Zr2CoRuSi2 (C2/m) / r2SCAN meta-GGA / density ρ: 7.168 g/cc / average nearest-neighbor distance ⟨dNN⟩: 2.475 Å / mean nearest-neighbour (NN) distance of cobalt for a coordination number of 6: 2.434 Å / mean nearest-neighbour (NN) distance of ruthenium for a coordination number of 6: 2.528 Å
La2Au4Ga3Sb (P-4m2), As substituting for Sb, 1 in 4 / r2SCAN meta-GGA / a: 4.474 Å / unit-cell parameter c: 10.86 Å / average nearest-neighbor distance at the 4-coordinate dopant site: 2.665 Å / volume change per atom: -0.835 %